Calculated properties

amorphous InGaZnO₄, Ga atom (bonded to 4 O; 3.39 Å from the defect) at interstitial H (charge -1; as a hydroxyl; nearest metals Ga at 2.6 Å, Zn at 2.6 Å, Zn at 2.7 Å, In at 3.0 Å and Ga at 3.2 Å)
functional: r²SCAN
remark: such values missed their lab check; a learned potential made the glass; it may ionize in a larger cell; metals trap two of the electrons, and in HSE06 such forms are almost never as stable as charge +1; includes a lasting rearrangement of the glass
quadrupole coupling C_Q of ⁷¹Ga: 13.4 MHz
field-gradient asymmetry η: 0.51

gas-phase reaction GaMe2(OH) → GaMe2 + OH
functional: PBE0-D3(BJ)
Ga-O distance to the leaving ligand in the reactant: 1.796 Å
total Wiberg-Mayer bond order to the leaving ligand: 0.87
relaxed force constant of the bond that breaks: 343 N/m
Bader charge on the leaving ligand in the reactant: -0.67 e
electronic dissociation energy to unrelaxed fragments: 460 kJ/mol

the third transition state in the aqueous cleavage of the Si-Si bond of SiHF-Si on an edge of a ten-atom cage cut from silicon and capped with H, as on a (100) face (a cluster model of silicon) by water, 3 further explicit waters, in pure water, associative path; at this point: 2 H transfers
functional: B3LYP-D4/C-PCM
Si-Si distance (bond to the leaving group): 4.198 Å
magnitude of the imaginary frequency: 914 cm-1

gaseous NFCl2, name: dichlorofluoroamine
functional: B2GP-PLYP-D3(BJ)//ωB97X-D3(BJ)
remark: not checked against measurements; not a one-electron transition, so may not be a spectrum's first strong band
anion vertical detachment energy (the anion is in loosely held pieces): 3.63 eV

the reaction Al(CH3)F* → Al(CH3)* + F* on Mo(110)
functional: harmonic transition-state theory on rev-vdW-DF2
remark: this method missed its lab check on barriers
log10 of the forward rate constant in s⁻¹ (200 °C): 8.3
log10 of the forward rate constant in s⁻¹ (300 °C): 9.1
log10 of the forward rate constant in s⁻¹ (400 °C): 9.7
log10 of the backward rate constant in s⁻¹ (300 °C, per site at unit coverages): 10.3

F-terminated bixbyite In₂O₃(111) (3.4 F nm⁻²), reaction In(NH3)2* + 3 F* → In vacancy + InF3(NH3)2(g) at a top In atom (originally bonded to 3 O and 3 F), lateral cell area of 1.78 nm²
functional: RPBE//r2SCAN+rVV10
remark: not checked against measurements; a state may be metastable
desorption energy of the etch product: 1.64 eV

free-standing (010) slab of antipolar orthorhombic (Pbca) HfO₂ with 6 cation layers, Miller indices referred to a 10.0 × 5.2 × 5.0 Å cell, clean surface
functional: one-shot HSE06 on r2SCAN+rVV10 orbitals and geometries
remark: not checked against measurements; the k-mesh can miss a band edge
ionisation energy (mean of both faces): 9.09 eV
electron affinity (mean of both faces): 3.83 eV
calculated band gap (counting any surface states): 5.26 eV

alpha-quartz SiO2 (P3221), Cu on Si's site, charge -2, spin 1/2, about C2 symmetry, nucleus: O with 1 Si at 1.56 Å and 1 Cu at 1.92 Å, 1.92 Å from the atom with the most spin, mean of 2 alike
functional: HSE
principal ¹⁷O hyperfine value (smallest in size): -20.0 MHz
principal ¹⁷O hyperfine value (middle in size): -20.7 MHz
principal ¹⁷O hyperfine value (largest in size): -40.9 MHz
core-polarization part of the isotropic ¹⁷O hyperfine coupling: 4.65 MHz

La₂O₃(0001) (hexagonal, hydroxylated, 10.0 OH/nm²), adsorbed product of the step O-H* + Hf(NMe2)4 → O-Hf(NMe2)3* + HNMe2, coverage 0.83 × 10¹⁴ cm⁻²
functional: r2SCAN on r2SCAN+rVV10 geometries
remark: one of several forms of this termination; the surface is metastable, as it has a lower form; the product may have lower forms
shift of the vacuum level by the adsorbate (relative to the adsorbate-free surface): 0.88 eV

gas-phase reaction Rh(dmap)3 + H2 → RhH(dmap)2 + Hdmap, dmap: 1-dimethylamino-2-propoxo
functional: PBE0-D3(BJ)
remark: not checked against measurements
reaction enthalpy at 298 K: -31.7 kJ/mol
reaction entropy at 298 K and 1 bar: 124 J/(mol K)

Σ7 (21-30)[0001] symmetric tilt grain boundary in hcp Re
functional: PBEsol with spin–orbit coupling + Landauer transport
remark: the same calculation in r2SCAN missed its lab check
specific resistance: 1.23 fΩ m²
mean electron reflection probability: 54.1 %
Landauer conductance per area: 0.4385 ×10¹⁵ S/m²

ion-pair production in the gas phase (e + InBr₃(CO) → InBr₂(CO)⁺ + Br⁻ + e)
functional: r2SCAN-D4//ωB97X-D3(BJ)
remark: not checked against measurements
thermochemical threshold energy at 0 K: 7.46 eV

rearranged form of bare β-Ga2O3(010), after replacing 10.2 O per nm² by S, reaction O(surface) + 1/2 S2(g) → S(surface) + 1/2 O2(g), 1.37 nm² cell
functional: HSE06//r2SCAN+rVV10
remark: not checked against measurements; a rebuilt layer, which a real surface needn't reach
mean reaction energy (from zero up to this coverage): 1.09 eV

Ge_B in free-standing monolayer h-BN
functional: HSE
remark: depends on the cell's size; not checked against measurements
formation energy when neutral (from diamond-structure Ge and α-B): 4.87 eV

amorphous Si3N4 with 4.3 NH2 and 4.3 NH per nm², reaction MoOF4 → MoOF3* + F* (opening one of the surface's Si-N bonds), 1.16 nm² cell
functional: optB88-vdW//r2SCAN+rVV10
remark: not checked against measurements; its edge-sharing tetrahedra may be unusually reactive; one patch of a glass that a learned potential made; the slab has a lower form
reaction energy (from the separated reactants to the adsorbed products): -1.65 eV

Ca-substituted perovskite SrHfO₃ (6 Ca on Sr sites per 8 formula units), one special quasirandom structure relaxed to zero stress, space group P21/m, pseudocubic a ≤ b ≤ c
functional: GGA-PBEsol
remark: the same calculation in PBEsol on the r2SCAN+rVV10 structure missed its lab check
optical permittivity along a: 4.40
optical permittivity along b: 4.45
optical permittivity along c: 4.48

Ge dangling bond back-bonded to two Ge and one O near the GeO₂/Ge(001) interface, 0.9 Å into the Ge from interface 1, total charge 0, reaction: Ge-H + H′2 → Ge-H′ + HH′
functional: r2SCAN+rVV10
remark: one path at one site in one model; an end point may not be fully relaxed; more than one step, with one saddle converged; the path dips below its end; not checked against measurements
reverse barrier: 2.65 eV

tin triphosphide (R3̄m), geometry optimized at the r²SCAN level
functional: LAK
mean Fermi velocity: 7.78 ×10⁵ m/s

gaseous Si(NEt2)(OMe)2, name: (diethylamido)dimethoxosilicon
functional: binary-encounter-Bethe (BEB) theory on Hartree-Fock orbitals with an ωB97M-V threshold
remark: not checked against measurements
total electron-impact ionization cross section at 50 eV: 21.9 Å²
total electron-impact ionization cross section at 70 eV: 23.6 Å²
total electron-impact ionization cross section at 100 eV: 23.4 Å²
total electron-impact ionization cross section at 200 eV: 18.9 Å²
total electron-impact ionization cross section at 500 eV: 11.2 Å²
total electron-impact ionization cross section at 1000 eV: 6.83 Å²

amorphous In-Ga-Zn oxide (In:Ga:Zn = 1:3:6), Zn atom (bonded to 4 O; 3.81 Å from the defect) at an O vacancy (charge 0; the missing O was bonded to 1 Ga and 2 Zn; nearest metals Ga at 1.5 Å, Zn at 1.6 Å, Zn at 2.6 Å, Ga at 2.9 Å and Zn at 3.7 Å)
functional: LAK on r2SCAN geometries
remark: such values missed their lab check; a learned potential made the glass; includes a lasting rearrangement of the glass
quadrupole coupling C_Q of ⁶⁷Zn: 17.2 MHz

O-vacancy defect near the interface of an amorphous Al₂O₃ film on amorphous In₃GaZn₂O₈, 1.3 Å into the amorphous In3GaZn2O8 from interface 1, total charge 0, reaction: the O vacancy + H2 → 2 H on its cations
functional: r²SCAN
remark: one path at one site in one model; only H's modes are counted, with one too many at the saddle; not checked against measurements
zero-point correction to the forward barrier (with hydrogen): -0.049 eV
zero-point correction to the forward barrier (with deuterium): -0.035 eV
zero-point correction to the reverse barrier (with hydrogen): -0.047 eV
zero-point correction to the reverse barrier (with deuterium): -0.034 eV
zero-point correction to the reaction energy (with hydrogen): -0.002 eV
zero-point correction to the reaction energy (with deuterium): -0.001 eV

Hf-substituted perovskite SrTiO₃ (5 Hf on Ti sites per 8 formula units), one special quasirandom structure, stress-free
functional: HSE06 on r2SCAN+rVV10 geometries
remark: not checked against measurements
energy relative to 0.375 perovskite SrTiO3 + 0.625 perovskite SrHfO3: 62.6 meV per formula unit

4H-SiC (P63mc), Mo on Si's site, on the quasi-cubic site of Si, net spin 1 μB at charge +1 and 2 μB at charge 0
functional: HISS
remark: such values missed their lab check
vertical emission energy if radiative (electron capture at charge +1): 2.01 eV
vertical photoionization energy (electron release from charge 0): 2.75 eV
vertical emission energy if radiative (hole capture at charge 0): 0.93 eV
vertical photoionization energy (hole release from charge +1): 1.67 eV

[Sn(C₆H₅N₃)(H₂O)₃]2+ in water, distorted seesaw, singlet, ligand bound by 1 ring N, protonated at ring N; ligand, in any protonation state: benzotriazole
functional: ωB97M-V/SMD//B3LYP-D4 with no outer waters
intrinsic atomic orbital charge on Sn: 1.24 e
intrinsic atomic orbital charge on the benzotriazole ligand: 0.31 e
mean intrinsic atomic orbital charge per water ligand: 0.15 e
intrinsic atomic orbital charge on the most positive H: 0.444 e

cyclo[CH(SiI₂)CHCHCHCH]* → Cp(ads) + SiI₂* on the Si-terminated (110) surface of Mo₃Si
functional: RPBE//rev-vdW-DF2
remark: the barrier may be too low, as DFT didn't follow the whole path; the barrier may be far too high, as the path may not begin at the reactant's lowest pose
activation barrier from the adsorbed reactant: 0.92 eV

reaction Si(NCO)(g) + e⁻ → Si⁻(g) + NCO(g)
functional: CCSD(T)//ωB97X-D3(BJ)
remark: not checked against measurements
thermochemical threshold energy at 0 K: 3.22 eV

polar orthorhombic (Pca21) Hf₀.₅Zr₀.₅O₂ with Ti on 6.25% of the cation sites, film orientation (001), biaxial strain -3%, alloy model: one Hf₁₅Zr₁₅Ti₂O₆₄ SQS, domain state: single, tensor axes: 1 = long axis, 3 = P direction from the fluorite reference
functional: GGA-PBEsol
remark: not checked against measurements; functionals disagree widely
piezoelectric constant d33,f of a clamped film (along its normal): -0.85 pm/V

Ta (Im-3m), jump of one solute Cu atom into a neighboring Ta vacancy, 2.86 Å jump with fractional vector 0.5, 0.5, 0.5
functional: RPBE + a wind-force scattering model
remark: the same calculation in r2SCAN missed its lab check; its sign is often wrong in transition metals
electron-wind coefficient K, the wind's effective charge times the resistivity (negative if pushed along the electron flow) (current along the jump): 55 μΩ cm

Cu(110) + 8.4 O/nm² (adsorbed on the bare surface), reaction 1/2 O2(g) → O(surface), lateral cell area of 0.72 nm²
functional: RPBE//r2SCAN+rVV10
remark: r2SCAN+rVV10 missed its lab check; a rebuilt layer, which a real surface needn't reach
mean reaction energy (from zero up to this coverage): -1.38 eV
mean reaction energy (from 5.6 per nm² up to this coverage): -1.12 eV

diamond cubic silicon, substitutional Rh, global-minimum configuration found for each charge state
functional: HSE
isotropic principal value of the elastic dipole (positive if it expands the crystal) (charge +1, Fermi level at the valence band top): -2.1 eV

reaction Ru(tmm)* → Ru(CH2C(CH)CH2)* + H* on Ru(0001), tmm: trimethylenemethane
functional: RPBE//rev-vdW-DF2
activation barrier from the adsorbed reactant: 0.38 eV

a-GaZnO (Ga:Zn = 2:1), O atom (bonded to 1 Ga and 2 Zn; to 1 Ga and 3 Zn without the defect; 3.19 Å from the defect) at an O vacancy (charge +2; the missing O was bonded to 1 Ga and 2 Zn; nearest metals Ga at 1.9 Å, Zn at 2.9 Å, Ga at 2.9 Å, Zn at 3.0 Å and Zn at 3.1 Å)
functional: LAK on r2SCAN geometries
remark: such values missed their lab check; a learned potential made the glass
quadrupole coupling C_Q of ¹⁷O: 4.39 MHz